Computed values

Ti substituting for Si at the Σ5 (310)[001] symmetric tilt grain boundary in fluorite CoSi₂, most stable site, one solute atom per 0.89 nm² / r²SCAN / r_min(Ti–Si) measured from the solute 2.51 Å / r_min(Ti–Co) measured from the solute 2.51 Å / net Bader charge of the Ti solute 1.38 e / magnetic moment of the Ti solute (Hirshfeld) 0.00 μ_B / Voronoi volume of the Ti solute 14.4 Å³